At the HSE06 level, a (100)-oriented BaZnO₂ surface in Pnma (6.0 Å film) shows an ionization energy of 4.1 eV.
At the PBEsol level, the (001) surface of TlFeBr4 in Pnna (5.1 Å film) (remark: not the ground state) shows an ionization energy of 6.5 eV.
At the HSE06 level, a (112̄0)-oriented ordered K₁.₅Na₁.₅Bi surface in P3m1 (11.3 Å film) shows an ionization energy of 3.2 eV.
According to LDA, a sheet of Sn4GeSSe9 in Cm (1 layer) (remark: doubtful) has an ionization energy of 6.1 eV.
At the PBEsol level, a neutral Ti-on-Hf antisite in a sheet of HfTiSnS6 (36-atom cell) (remark: doubtful) shows an ionization energy of 6.4 eV.
At the PBEsol level, a (112̄0)-cut slab of Rb₂YScS₄ (about 8 Å thick, with Cs for the outermost Rb) shows an ionization energy of 4.3 eV.
According to rVV10, a (001) film of RbNaMgO2 (about 9 Å thick (on the ordered crystal's own axes), with K for the outermost Rb) has an ionization energy of 3.9 eV.
At the PBEsol level, a (112̄0)-oriented KNCO surface in R3m (6.2 Å film) shows an ionization energy of 5.4 eV.
According to r2SCAN, a (100)-oriented Ba₂CaB₂S₆ surface in C2/m (14.9 Å film) has an ionization energy of 4.4 eV.
According to r2SCAN, a (100)-oriented NaMg₂AlSe₄ surface in I4̄2m (6.3 Å film) has an ionization energy of 5.7 eV.
At the HSE06 level, a (0001)-oriented Pt₂AgTe₃ surface in P3̄m1 (5.2 Å film) shows an ionization energy of 4.9 eV.
According to r2SCAN, a (101)-oriented CaCl₂ surface in P4₂/mnm (10.4 Å film) has an ionization energy of 7.5 eV.
According to HISS, a neutral Mg antisite on the Se site (MgSe) in a sheet of CaMgP₂Se₆ (30-atom cell) (remark: doubtful) has an ionization energy of 6.3 eV.
At the HSE12 level, a freestanding sheet of WSTe in Pmma (2 layers) shows an ionization energy of 5.4 eV.
According to TASK, a (110)-oriented YTaO₄ surface in Pmn2₁ (9.7 Å film) (remark: doubtful: the cells may differ in a second way, such as a distortion that only some of them made, so their differences needn't come from the stated change) has an ionization energy of 5.8 eV.
According to HSE06, the (001) surface of Tl2ReCl2Br4 in C2/m (17.7 Å film) (remark: not the ground state) has an ionization energy of 6.7 eV.
According to r2SCAN, the (100) surface of Ba2ThAg2Se5 in C2/m (12.7 Å film) has an ionization energy of 4.6 eV.
According to HSE06, a (010)-oriented MgHgZnTe₃ surface in Cm (6.7 Å film) has an ionization energy of 5.8 eV.
According to PBEsol, a (101)-oriented Cu₂ZnI₄ surface in I4̄2m (15.9 Å film) has an ionization energy of 5.2 eV.
At the HSE06 level, a (100)-oriented InAl₂Sb₃ surface in C2 (13.3 Å film) shows an ionization energy of 5.1 eV.
According to HLE17, a (100)-oriented BaZrN₂ surface in P4/nmm (6.2 Å film) has an ionization energy of 3.5 eV.
At the r2SCAN level, the (001) surface of PdAsS in P213 (11.8 Å film) shows an ionization energy of 5.2 eV.
At the HISS+SOC level, the (110) surface of Sr2OTe in Cmcm (8.1 Å film) shows an ionization energy of 4.8 eV.
According to r2SCAN, a (010)-cut slab of MgCdHgS₃ (about 8 Å thick ({100} on the underlying tetragonal axes), with Se for the outermost S) has an ionization energy of 5.7 eV.
According to HSE12, a (010)-oriented CsGeTaS₅ surface in P1̄ (13.2 Å film) has an ionization energy of 5.9 eV.
According to HSE06, a (110)-oriented Sn₂Zr₃Se₈ surface in C2/m (13.3 Å film) has an ionization energy of 5.6 eV.
At the r2SCAN level, the (010) surface of ZnGePAs in Cc (11.8 Å film) shows an ionization energy of 5.4 eV.
According to r2SCAN+D3(BJ), a freestanding sheet of ordered In₀.₂₅Ga₀.₇₅Se in P2/m (2 layers) has an ionization energy of 5.7 eV.
According to HISS, a (100)-oriented Sr₄PbS₅ surface in I4/mmm (8.4 Å film) has an ionization energy of 5.2 eV.
At the PBEsol level, a (100)-oriented Ca₂AsH surface in P4/nmm (6.5 Å film) shows an ionization energy of 3.2 eV.
At the r2SCAN level, a (010)-cut slab of Ca₂PbSnO₆ (about 12 Å thick (on the ordered crystal's own axes)) shows an ionization energy of 6.4 eV.
According to HSE06, a (100)-oriented In₂GaAs₃ surface in Cmc2₁ (12.3 Å film) has an ionization energy of 5.3 eV.